Simulation summary

As substituting for Si on the film side of the interface between Si and amorphous Ti₀.₆₂Si₀.₃₈ (sample 1, site 8, coordinated by 6 Ti and 2 Si) by HSE06 (VASP, unrelaxed, k points: 4) → segregation energy relative to the bulk -0.79 eV, change in electron Schottky barrier height -0.049 eV
As-for-Si substitution in layer 2 of a-Co₀.₅₀Si₀.₅₀/Si interface sample 1 (site 2, NN: 1 Co + 4 Si) by r2SCAN (our DFT code, on VASP's structure) → segregation energy relative to the bulk -0.65 eV, change in electron Schottky barrier height -0.150 eV
Al for Ge in the film (site 15, with 6 Ti, 1 Ge and 1 Si as neighbours) at a contact of amorphous Ti0.50(Si,Ge)0.50 on Si0.5Ge0.5, wide sample 3 by HSE06 with spin–orbit coupling → segregation energy relative to the bulk -0.2 eV, change in electron Schottky barrier height 0.001 eV
Ga substituting for Si in the amorphous Ti₀.₅₀(Si,Ge)0.50 film of a contact to Si₀.₅Ge₀.₅ (sample 7, site 11, 7 Ti and 2 Si neighbors) by HSE06 with spin–orbit coupling → segregation energy relative to the bulk -0.35 eV, change in electron Schottky barrier height 0.015 eV